1. amorphous multicomponent oxide with In, Ga and Zn cations in a mole ratio of 3:2:1, Ga atom (bonded to 5 O; to 6 O without the defect; 2.13 Å from the defect) at an O vacancy (charge +2; the missing O was bonded to 3 In and 1 Ga; nearest metals Ga at 2.1 Å, In at 2.3 Å, In at 2.4 Å, In at 2.8 Å and Zn at 2.9 Å): DFT-r2SCAN (remark: not checked against measurements; a learned potential made the glass; includes a lasting rearrangement of the glass; without the cell's charged background, about 0.2 eV higher per unit of positive charge; with the core hole its sign may differ) initial-state chemical shift of the Ga 1s binding energy from its mean in the defect-free film -0.25 eV, initial-state Ga 1s core-level binding energy shift relative to the same atom in the defect-free structure 0.02 eV
2. amorphous indium zinc oxide with an atomic In:Zn ratio of 5:1, O atom (bonded to 4 In; 3.12 Å from the defect) at an O vacancy (charge 0; the missing O was bonded to 4 In; nearest metals In at 2.0 Å, In at 2.1 Å, In at 2.3 Å, In at 2.4 Å and In at 3.5 Å): DFT-r2SCAN (remark: such values missed their lab check; a learned potential made the glass; it may ionize in a larger cell; the sign means little, as η is near 1) ¹⁷O quadrupolar coupling constant C_Q 1.01 MHz, quadrupolar asymmetry 1
3. aqueous oxidation of the Si-H bond of Si(SiH3)(PH2)(OH)-H (a cluster model of silicon with phosphorus) by H2O2, 3 more waters included explicitly, 1 mol dm⁻³ etchant, oxidation proceeds stepwise: ωB97M-V/SMD//B3LYP-D4 (remark: this method missed its lab check; in ωB97M-V/SMD it lies below a neighboring minimum, so is no barrier from that side) activation free energy ΔG‡ from the isolated reactants to TS1 at 25 °C (H transfer with formation of the Si-O bond) 74.2 kJ/mol
4. nitrided SiO$_{2}$/Si(001), Si atom (bonded to 2 O at 1.61 to 1.66 Å, 1 N at 1.74 Å and 1 Si at 2.36 Å; 1.1 Å into the amorphous SiO2 from the interface) in a stack: DFT-HSE06 (remark: one small model of the interface) ground-state intrinsic atomic orbital charge q$_{IAO}$ of Si 1.34 e
5. Σ3 [1$\bar{1}$0] asymmetric tilt grain boundary with (11$\bar{1}$)/($\bar{1}$$\bar{1}$5) boundary planes in fcc Ag: RPBE (remark: not checked against measurements; a lower structure may exist; may depend on the cell's size; the boundary is a wide layer) W$_{sep}$ (work of separation) 0.88 J m⁻²
6. the reaction (EtCp)* → cyclo[C(CHCH3)CHCHCHCH]* + H* on Rh(211): rev-vdW-DF2 (remark: not checked against measurements) ΔE$_{r}$ (each adsorbed species calculated separately) -0.36 eV
7. the reaction CH2CHC* + O* → CHCHC* + OH* on Ir(211): r2SCAN+rVV10//rev-vdW-DF2 (remark: the same calculation in rev-vdW-DF2 missed its lab check) ΔE‡ from the separately adsorbed reactants 1.62 eV
8. amorphous multicomponent oxide with In, Ga and Zn cations in a mole ratio of 1:1:2, Zn atom (bonded to 5 O at 1.93 to 2.49 Å), quenched structure 5, no defects: HSE06 on r2SCAN geometries (remark: such values missed their lab check; a learned potential made the glass) nuclear quadrupole coupling constant C_Q of ⁶⁷Zn 19.9 MHz
9. the reaction MoOBr3* → MoBr3* + O* on Si-terminated tetragonal MoSi2(112): r2SCAN+rVV10//rev-vdW-DF2 (remark: this method puts whole depositions too far uphill) ΔE$_{r}$ (each adsorbed species calculated separately) -0.75 eV
10. m-HfO$_{2}$, silver interstitial defect (Ag$_{i}$), μ$_{tot}$(q = +1) = 0 μB, μ$_{tot}$(q = 0) = 1 μB: DD-r2SCAN (remark: one charge is never the lowest (negative U); such values missed their lab check) vertical excitation energy from the defect level to the CBM, initial charge state 0 2.19 eV
11. Co(0001), with a full layer of H in fcc hollows, reaction aniline → NHPh* + H* (by N-H scission), 0.84 nm² cell, gas at 10 Pa: transition-state theory on r2SCAN+rVV10 (remark: this method missed its lab check on sticking probabilities) Arrhenius activation energy of the surface reaction starting from the adsorbed state at 250 °C 1.94 eV, lg(A/s⁻¹) for the forward reaction of the adsorbed reactant, T = 250 °C 12.4, base-10 logarithm of the unimolecular rate constant from the adsorbed state in s⁻¹ at 250 °C -6.3, lg(k$_{rev}$/s⁻¹), T = 250 °C 12.1, log10 of the probability of reaction per gas-surface collision at 250 °C -17.1
12. W impurity at the coincidence-matched Ru(0001)/Ta(110) (bcc) heterointerface, one solute per 0.76 nm² of interface, lattice-matched at 6:5 surface cells with a 19.5° twist, mismatch strain of 0.2% and -1.8% taken up by Ta: DFT-PBEsol (remark: the same calculation in r2SCAN missed its lab check; an idealized interface, with no sites tried inside the Ta; the conductor would break within itself first) change in Griffith work of interfacial separation per solute atom (Rice-Wang, negative if embrittling), solute on the ruthenium fracture surface -0.23 eV
13. scission of surface-bound CCHC(C)O into surface-bound CHC and CCO on Ru(10$\bar{1}$1): rev-vdW-DF2 C–C distance at the transition state (breaking bond) 2.05 Å, ν‡ (magnitude of the imaginary frequency, fixed slab) 534 1/cm, net atomic Bader charges summed over the adsorbate in the transition state -1.23 e, zero-point energy contribution to the forward activation barrier -0.08 eV
14. near-interface oxygen vacancy in a-Al$_{2}$O$_{3}$/a-InGaZn$_{4}$O$_{7}$, 2.6 Å into the amorphous InGaZn4O7 from interface 2, total charge 0, reaction: the O vacancy + H2 → 2 H on its cations: r2SCAN+rVV10 (remark: one path at one site in one model; not checked against measurements) E$_{TS}$ − E$_{FS}$ 1.20 eV
15. non-crystalline InGaZnO$_{4}$ formed by cooling at 3 kelvin per picosecond, quenched structure 1, no defects: r2SCAN ΔSCF (remark: such values missed their lab check; a learned potential made the glass) change in the site-averaged binding-energy spacing ΔE$_{B}$(O 1s − In 3d) on going from crystalline In$_{2}$O$_{3}$ to the sample 0.16 eV, avg. O 1s − Ga 2p BE separation shift (sample minus β-Ga$_{2}$O$_{3}$ crystal) -0.28 eV, change in the site-averaged binding-energy spacing ΔE$_{B}$(O 1s − Zn 2p) on going from crystalline ZnO to the sample -0.34 eV
16. perovskite-type SrHfO$_{3}$ co-doped on the Hf sublattice with 1 Sc and 1 Nb per 8 formula units, most stable configuration found, fully relaxed, P$\bar{1}$ symmetry, pseudocubic a ≤ b ≤ c: PBEsol on r2SCAN+rVV10 geometries (remark: this method missed its lab check) electronic dielectric constant along a 4.56, optical dielectric constant along the b axis 4.59, optical-frequency dielectric constant for E ∥ c 4.60
17. polar orthorhombic (Pca21) ZrO2 with Mg on 3.12% of the cation sites and compensating vacancies on 1.56% of the O sites, (111) film at +3% biaxial strain, one quasi-random Zr31MgO63 cell, uniform polarization reversal with oxygen crossing the cation planes, through Pbcm: HSE06 on r2SCAN+rVV10 geometries (remark: not checked against measurements; the polar phase is strongly distorted) barrier height for polarization switching 175.8 meV per formula unit
18. Ti$_{7}$P$_{4}$ (space group C2/m): rev-vdW-DF2 (remark: not checked against measurements) harmonic Gibbs free energy of formation at 200 °C from solid Ti and black phosphorus -1.142 eV/atom, harmonic Gibbs free energy of formation at 300 °C from solid Ti and black phosphorus -1.136 eV/atom, harmonic Gibbs free energy of formation at 400 °C from solid Ti and black phosphorus -1.129 eV/atom
19. tetragonal GeO$_{2}$, germanium-site hafnium (HfGe), defect charge of 0: DFT-r2SCAN average Bader charge of 6 O atoms 2.0 Å from the defect center -1.31 e, average Bader charge of 2 Ge atoms 2.9 Å from the defect center 2.60 e, average Bader charge of 4 O atoms 3.3 Å from the defect center -1.30 e, average Bader charge of 3 O atoms 3.5 Å from the defect center -1.29 e, average Bader charge of 2 O atoms 5.2 Å from the defect center -1.29 e
20. Sn-alloyed anatase TiO$_{2}$ with 7 Sn on the Ti sublattice per 8 formula units, space group P$\bar{4}$2m, single quasi-random configuration, relaxed stress-free cell: r2SCAN+rVV10 (remark: not checked against measurements) calculated E$_{gap}$ 2.62 eV
21. reaction of Zn(CH$_{3}$)$_{2}$ with Si$_{2}$H$_{6}$ to form Zn(SiH$_{3}$)(CH$_{3}$) and SiH$_{3}$CH$_{3}$ in the gas phase: transition-state theory with Eckart tunneling on CCSD(T)//ωB97X-D3(BJ) (remark: not checked against measurements; its basis overbinds saddles with such heavy atoms, so the barrier is probably too low) log10 of the high-pressure-limit rate constant (cm³ molecule⁻¹ s⁻¹) at 100 °C -36.1, log10 of the high-pressure-limit rate constant (cm³ molecule⁻¹ s⁻¹) at 200 °C -31.4, log10 of the high-pressure-limit rate constant (cm³ molecule⁻¹ s⁻¹) at 300 °C -28.3, log10 of the high-pressure-limit rate constant (cm³ molecule⁻¹ s⁻¹) at 400 °C -26.1
22. rearranged NH$_{2}$- and NH-terminated amorphous Si$_{3}$N$_{4}$ surface in which 3.4 NH$_{2}$ groups per nm² have been replaced by fluorine, simulation cell with a 1.16 nm² cross-section parallel to the surface: r2SCAN+rVV10 (remark: one patch of a glass that a learned potential made) HOMO level of the slab's upper half relative to vacuum -6.43 eV, vacuum-referenced CBM projected on the upper half of the slab -1.95 eV
23. a free-standing (110) film of 10 cation layers cut from rock salt (Fm-3m) MgO, 2×2 cell, with 7 H2O taken up on each face per 50 Å² cell: one-shot HSE06 on r2SCAN+rVV10 orbitals and geometries (remark: the same calculation in r2SCAN+rVV10 missed its lab check) surface energy γ (mean of both faces, relative to the crystal and free H2O at 0 K) -0.81 J m⁻², ΔE per adsorbed H$_{2}$O with respect to the clean film (negative when adsorption is favored) -1.423 eV
24. Re5 cluster adsorbed on graphene, lowest-energy isomer identified, without surface reaction: r2SCAN+rVV10 (remark: this method missed its lab check) per-atom dissociation energy of the supported cluster into isolated adatoms 3.75 eV, E$_{detach}$ (one atom to an isolated adatom) 5.32 eV, formation energy per atom with respect to bulk metal 4.00 eV, mean adsorption energy per atom relative to free atoms (positive = exothermic) 3.96 eV, binding energy relative to separate adsorbed clusters of 3 and 2 atoms (positive if bound) 5.55 eV
25. HCl attack on the germanium model cluster GeH$_{2}$(GeH$_{3}$)-GeH$_{3}$ with Ge–Ge bond rupture in aqueous solution, extra explicit H2O: 3, etchant: 1 mol/L, preassociated, pathway: direct, no adduct: r2SCAN-D4/SMD//B3LYP-D4 (remark: this method missed its lab check; the change with temperature is unreliable; ωB97M-V's barriers for Ge and SiGe are far above those from measured etch rates) log10 of the reaction rate per bond in 1/s from the Eyring equation at 80 °C with the preassociated etchant complex at 1 M -9.6
26. RuAl (space group Pm$\bar{3}$m), free-standing wire, 0.44 nm across and running along [111],, 6-atom Al$_{3}$Ru$_{3}$ repeat unit: PBEsol on rescaled r2SCAN geometries maximum magnetic moment per atomic site 0.63 μB, minimum atomic magnetic moment m$_{min}$ (negative when opposite to the largest moment) -0.02 μB, summed site magnetic moments Σm_i per 6-atom cell 1.83 μB
27. CO adsorbed on the NiSi (010) facet terminated by nickel and silicon (b axis shortest, c axis longest): rev-vdW-DF2 (remark: this method missed its lab check on binding energies) harmonic Gibbs free energy of adsorption at 10 Pa and 200 °C -0.10 eV, harmonic Gibbs free energy of adsorption at 10 Pa and 300 °C 0.13 eV, harmonic Gibbs free energy of adsorption at 10 Pa and 400 °C 0.35 eV
28. hydroxylated anatase TiO$_{2}$(001) surface (4.7 terminal OH/nm²), surface Ti atom (bonded to 4 O, and to 2 F of the adsorbate; 1.6 Å below the adsorbate-free surface's top heavy atom; one of 2 alike) beside reacted MoF6 (split into F5MoO (with O from the slab, on Ti) and F (on Ti)), at a coverage of 0.78/nm²: PBEsol ΔSCF on r2SCAN+rVV10 geometries (remark: its lab check passed, but had no case like this; the real surface's full reconstruction is left out; other products may be lower; less sure for a transition metal in a compound) ΔE$_{B}$(Ti 2p3/2) relative to the substrate line 0.22 eV
29. 4H-SiC (space group P6$_{3}$mc), complex of silicon-site phosphorus and a carbon-site vacancy (PSi–VC), 4H polytype, charge +2, spin 1/2, on the quasi-cubic site of C and the quasi-cubic site of Si, about C3v symmetry, nucleus: Si with 4 C at 1.87 to 1.88 Å, 5.16 Å from the atom with the most spin: DD-PBE0 on HSE06 geometries (remark: the isotropic part lacks core polarization) Fermi-contact hyperfine coupling a for silicon-29 -35.1 MHz, axial component b of the ²⁹Si hyperfine tensor (A∥ = a + 2b) -0.51 MHz
30. rutile TiO2 with 2 Y for Ti and 1 O vacancy in 8 formula units, lowest arrangement found, (110) film clamped to the lattice of IrO2, space group Cm, the ideal rutile cell's axes a ≤ b: r2SCAN+rVV10 (remark: not checked against measurements; the rutile cell is partly reconstructed; functionals disagree on how polar it is; for one orientation of the dopants; the cell is polar, so this may be a frozen ferroelectric's response; undoped rutile TiO2 comes out much too soft; includes local shifts around the defects) ionic polarization calculated from formal charges 2.9 μC cm⁻²
31. gaseous SiMe3Cl⁺, doublet, cation of: chlorotrimethylsilane: ωB97X-D3(BJ) shortest center-to-ligand Si-C distance 1.832 Å, longest Si–C distance from the central atom to a ligand 2.205 Å, silicon–chlorine distance 1.999 Å, minimum bond angle θ(C–Si–C) 101 °, ∠(C–Si–C)_max 121 °, narrowest C–Si–Cl angle 98 °
32. SiI4 adsorbed on Si-terminated NiSi2(111): rev-vdW-DF2 (remark: this method missed its lab check on binding energies; an adsorbate has partly split) harmonic Gibbs free energy of adsorption at 10 Pa and 200 °C 0.29 eV, harmonic Gibbs free energy of adsorption at 10 Pa and 300 °C 0.54 eV, harmonic Gibbs free energy of adsorption at 10 Pa and 400 °C 0.78 eV